Computed values

crystal	space group	observed	theory	result
orthorhombic NiO2H	Pnma	NiO2H (β): density = 4.62 g/cm³ (powder, X-ray diffraction)	r²SCAN+U	density 4.91 g cm⁻³; E_compound − E_competing phases 31 meV per atom; electronic DOS g(E_F) 0.05 per eV per atom
trigonal La2TlI2	P-3m1	-	r²SCAN+rVV10	density 6.25 g cm⁻³; E_compound − E_competing phases 35 meV per atom; atomisation energy per atom 3.93 eV atom⁻¹; electronic DOS g(E_F) 0.47 per eV per atom